PdBi2S6 (space group C2/m, #12); DFT-r2SCAN (remark: doubtful: it includes the strain energy of another functional's geometry); formation enthalpy -0.24 eV/atom
TiSSe (space group P3m1); DFT (LDA); atomic volume 19.0 Å³/atom
fcc Ta; spline MEAM (force field); ΔE vs. BCC 214.1 meV per atom
cubic Laves phase YAl2, +1% (001) biaxial strain; PW91; DOS near EF (about ±0.2 eV) 0.590 states/eV per atom; strain energy 2.308 meV per atom; average in-plane stress (tensile positive) 1.824 GPa
InN, +0.5% (0001) biaxial strain; GFN1-xTB (tight binding); strain energy 0.368 meV per atom; average in-plane stress (tensile positive) 0.674 GPa
TlGaS2, nanosheet, +1% equibiaxial in-plane strain; DFT-PBEsol (remark: doubtful); EA 5.45 eV
ReSSe (space group P-3m1, #164), keeping the WSSe lattice; r²SCAN+rVV10; DOS near EF (about ±0.2 eV) 0.700 states/eV per atom
SiPb (space group P63mc, #186); DFT-PBE; DOS near EF (about ±0.2 eV) 0.073 states/eV per atom
AlB7P8 (space group P-6m2, #187); r²SCAN+D3(BJ); calculated lowest direct bandgap 0.500 eV
GeSi9 (space group I-4m2); DFT-PBE; Hill shear modulus 61.09 GPa; modulus of elasticity (Hill average) 148.1 GPa; second-order elastic constant C11 174.9 GPa; second-order elastic constant C12 28.50 GPa; second-order elastic constant C13 54.52 GPa
Sr2MgIrO6 (space group Fm-3m), -1.2% biaxial strain in the (001) plane; DFT-PBE (remark: not the ground state); magnetic moment per atom 0.18 Bohr magnetons per atom
Al3B3N5P (space group P3m1, #156); TPSS; average electron effective mass 0.12 m_0